Computed values

At the DFT (r2SCAN) level, the recoil ejection of C from the surface of (0001)-oriented 4H-SiC surface bearing one H per top Si atom (θ = 25° from the outward normal, φ random over open azimuths, C with 4 C-Si surface bonds sitting 2.10 Å beneath the highest atom, 0.98 nm² cell, T = 0 K) (remark: Bader's method divides the host's own bonds unreliably) shows a QTAIM charge of the kicked C atom prior to the kick of -2.73 e and a pre-recoil average Bader net charge of the silicon atoms bonded to it of 2.70 e.